Compound  Space group  Method  Magnetisation [T]  Spin polarisation at Fermi level [%]
monoclinic Au2Pd8Mn  #12  r²SCAN  0.43  -48